Simulation summary

We ran r²SCAN+rVV10 on a surface Hf atom (bonded to 6 O, and to P of the adsorbate; 1.8 Å below the adsorbate-free surface's top heavy atom) beside intact adsorbed PH3 on hydroxyl-covered monoclinic HfO₂(1̄11) with OH densities of 2.3 nm⁻² (terminal) and 2.3 nm⁻² (bridging) (adsorbate coverage of 0.76 per nm²) and found that its shortest bond length Hf-O is 2.03 Å, its longest bond length Hf-O is 2.24 Å and its bond length Hf-P (to the adsorbate) is 2.88 Å.